| crystal | case | method | remark | result |
|---|---|---|---|---|
| clean Si(111)-2×2 with adatoms | gain peak (mostly the antisymmetric Si-H stretch of SiH3 bonded to Si) in the infrared difference spectrum (after less before, reacting groups only, field normal to the surface, 20 cm-1 line width) of the step Si2H6(g) → Si2H5* + H* (at an adatom and the nearest rest atom (bare Si and bare Si)), 1.5 nm² surface cell | r²SCAN+rVV10 | the product may have lower forms | harmonic normal-mode frequency 2209 1/cm |
| amorphous SiO2 with 4.1 OH per nm² | band of the rock of CH2 bonded to C and N (mixed with the rock of CH3 bonded to C; 2 modes per cell) at the reacting site after the step O-H* + O-Hf(NEtMe)3* → (O)2Hf(NEtMe)2* + HNEtMe (earlier: Hf(NEtMe)4 binds at O-H and loses NEtMe as HNEtMe), 1.5 nm² cell | PBEsol | such values missed their lab check in r2SCAN+rVV10; one small patch, and a learned potential made the glass; the product may have lower forms | mean harmonic wavenumber weighted by IR intensity 765 1/cm |